wurtzite-type GaN containing 2.08 at.% substitutional arsenic on an anion basis, stress-free, Ga48N47As cell, single domain by r²SCAN+rVV10 (remark: this method missed its lab check) -> piezoelectric constant d33 2.6 pm/V, piezoelectric constant d31 -1.3 pm/V, piezoelectric constant d15 -3.1 pm/V, piezoelectric constant d33,f of a clamped film (along c) 1.91 pm/V
wurtzite-structure AlN alloyed with In at 8.33% cation-site occupancy, In atoms filling entire columns along c, stress-free, Al44In4N48 cell, single domain by r²SCAN (remark: the same calculation in r2SCAN+rVV10 missed its lab check) -> piezoelectric constant d33 4.9 pm/V, piezoelectric constant d31 -2.1 pm/V, piezoelectric constant d15 -2.8 pm/V, piezoelectric constant d33,f of a clamped film (along c) 3.71 pm/V
wurtzite Al0.75Sc0.25N with 12.5% Zn on the cation sublattice compensated by V_N on 4.17% of N sites, stress-free, one quasi-random Al30Sc12Zn6N46 cell, single domain by LDA (remark: the same calculation in r2SCAN+rVV10 missed its lab check) -> piezoelectric constant d33 28.0 pm/V, piezoelectric constant d31 -9.5 pm/V, piezoelectric constant d15 -2.9 pm/V, piezoelectric constant d33,f of a clamped film (along c) 15.36 pm/V
wurtzite-phase Ga0.75Sc0.25N in which 2.08% vacancies on the cation sublattice are compensated by 2.08% vacancies on the nitrogen sublattice, stress-free, one quasi-random Ga35Sc12N47 cell, single domain by LDA (remark: the same calculation in r2SCAN+rVV10 missed its lab check) -> piezoelectric constant d33 8.6 pm/V, piezoelectric constant d31 -3.3 pm/V, piezoelectric constant d15 -3.9 pm/V, piezoelectric constant d33,f of a clamped film (along c) 5.74 pm/V
wurtzite AlN with Mg on 12.5% of the cation sites and Zr on 12.5% of the cation sites, with the dopants filling adjacent basal planes in turn, stress-free, Al36Mg6Zr6N48 cell, single domain by r²SCAN+rVV10 (remark: this method missed its lab check) -> piezoelectric constant d33 6.0 pm/V, piezoelectric constant d31 -2.5 pm/V, piezoelectric constant d15 -6.6 pm/V, piezoelectric constant d33,f of a clamped film (along c) 4.18 pm/V
wurtzite AlN with 33.3% Ca and 16.7% Ta on the cation sublattice, stress-free, one quasi-random Al24Ca16Ta8N48 cell, single domain by GGA-PBEsol (remark: the same calculation in r2SCAN+rVV10 missed its lab check; uncertain, as one strain is very soft; functionals disagree widely) -> piezoelectric constant d33 40.1 pm/V
Pca2₁ ZrO2 with 9.38% Pb on cation sites, compensated by vacancies on 4.69% of O sites, stress-free, one quasi-random Zr29Pb3O61 cell, single domain, axis 1 the long one and 3 along the polarization as counted from fluorite by HSE (remark: not checked against measurements) -> piezoelectric constant d33 -2.8 pm/V, piezoelectric constant d31 -2.3 pm/V, piezoelectric constant d32 -8.2 pm/V, piezoelectric constant d15 -10.0 pm/V, piezoelectric constant d24 7.2 pm/V, piezoelectric constant d33,f of a clamped film (along c) -5.68 pm/V
Si- and Sn-codoped o-HfO2 (Pca2₁), Si at 3.12% and Sn at 3.12% of the cation sublattice, stress-free, one quasi-random Hf30SiSnO64 cell, single domain, axis 1 the long one and 3 along the polarization as counted from fluorite by r²SCAN+rVV10 (remark: not checked against measurements) -> piezoelectric constant d33 -2.6 pm/V, piezoelectric constant d31 -6.4 pm/V, piezoelectric constant d32 -1.8 pm/V, piezoelectric constant d15 -6.2 pm/V, piezoelectric constant d24 11.4 pm/V, piezoelectric constant d33,f of a clamped film (along c) -4.45 pm/V
HfO2:Al (Pca2₁, Al on 12.5% of cation sites, 3.12% of O sites vacant for charge balance), dopants filling adjacent (010) cation planes in turn, stress-free, Hf28Al4O62 cell, single domain, axis 1 the long one and 3 along the polarization as counted from fluorite by r²SCAN+rVV10 (remark: not checked against measurements) -> piezoelectric constant d33 -2.8 pm/V, piezoelectric constant d31 -2.3 pm/V, piezoelectric constant d32 -1.5 pm/V, piezoelectric constant d15 -4.4 pm/V, piezoelectric constant d24 5.0 pm/V, piezoelectric constant d33,f of a clamped film (along c) -4.02 pm/V
polar orthorhombic (Pca21) Hf0.5Zr0.5O2 with Gd on 6.25% of the cation sites and Ta on 6.25% of the cation sites, stress-free, one quasi-random Hf14Zr14Gd2Ta2O64 cell, single domain, axis 1 the long one and 3 along the polarization as counted from fluorite by HSE (remark: not checked against measurements) -> piezoelectric constant d33 -1.8 pm/V, piezoelectric constant d31 -4.8 pm/V, piezoelectric constant d32 -1.8 pm/V, piezoelectric constant d15 -3.9 pm/V, piezoelectric constant d24 6.8 pm/V, piezoelectric constant d33,f of a clamped film (along c) -3.63 pm/V
wurtzite ZnO with Na on 16.7% of the cation sites and Al on 16.7% of the cation sites, stress-free, one quasi-random Zn32Na8Al8O48 cell, single domain by LDA (remark: the same calculation in r2SCAN+rVV10 missed its lab check) -> piezoelectric constant d33 14.5 pm/V, piezoelectric constant d31 -6.7 pm/V, piezoelectric constant d15 -12.4 pm/V, piezoelectric constant d33,f of a clamped film (along c) 7.15 pm/V
wurtzite AlN with Lu on 4.17% of the cation sites, stress-free, one quasi-random Al46Lu2N48 cell, single domain by HSE (remark: the same calculation in r2SCAN+rVV10 missed its lab check) -> piezoelectric constant d33 6.2 pm/V, piezoelectric constant d31 -2.5 pm/V, piezoelectric constant d15 -2.8 pm/V, piezoelectric constant d33,f of a clamped film (along c) 4.54 pm/V
O-deficient orthorhombic Pca2_1 HfO2 with uncompensated vacancies on 1.56% of the O sites, stress-free, Hf32O63 cell, single domain, axis 1 the long one and 3 along the polarization as counted from fluorite by HSE (remark: not checked against measurements) -> piezoelectric constant d33 -2.0 pm/V, piezoelectric constant d31 -3.5 pm/V, piezoelectric constant d32 -1.5 pm/V, piezoelectric constant d15 -3.1 pm/V, piezoelectric constant d24 5.5 pm/V, piezoelectric constant d33,f of a clamped film (along c) -3.45 pm/V
HfO2 (polar orthorhombic, Pca2_1) co-doped with Al on 6.25% and Ti on 3.12% of cation sites, with charge-compensating vacancies on 1.56% of the O sublattice, stress-free, one quasi-random Hf29Al2TiO63 cell, single domain, axis 1 the long one and 3 along the polarization as counted from fluorite by LDA (remark: not checked against measurements; uncertain, as one strain is very soft) -> piezoelectric constant d33 -2.3 pm/V, piezoelectric constant d31 -1.2 pm/V, piezoelectric constant d32 -3.2 pm/V, piezoelectric constant d15 -1.8 pm/V, piezoelectric constant d24 13.8 pm/V
wurtzite Al0.75Sc0.25N with 8.33% Mg and 8.33% Si on the cation sublattice, stress-free, one quasi-random Al28Sc12Si4Mg4N48 cell, single domain by LDA (remark: the same calculation in r2SCAN+rVV10 missed its lab check) -> piezoelectric constant d33 20.4 pm/V, piezoelectric constant d31 -7.5 pm/V, piezoelectric constant d15 -3.1 pm/V, piezoelectric constant d33,f of a clamped film (along c) 11.49 pm/V
w-AlN:In with In at 41.7% of cation sites, stress-free, one quasi-random Al28In20N48 cell, single domain by r²SCAN (remark: the same calculation in r2SCAN+rVV10 missed its lab check) -> piezoelectric constant d33 5.6 pm/V, piezoelectric constant d31 -2.6 pm/V, piezoelectric constant d15 -4.6 pm/V, piezoelectric constant d33,f of a clamped film (along c) 3.89 pm/V